Computed values

the reaction N2H4* → NH2NH* + H* on Ir(111) precovered with 7.8 Cl per nm², 1.03 nm² cell by harmonic transition-state theory on rev-vdW-DF2 (remark: this method missed its lab check on clean surfaces' barriers; the barrier may be too high, as the path starts above the reactants' lowest state; the layer rearranges into a higher form than its reference, and a lower one may exist; the search may have missed a lower arrangement of the layer; any barrier to entering the layer is left out) => log10 of the probability of reaction per impinging gas molecule at 300 °C, provided the layer does not block it -0.1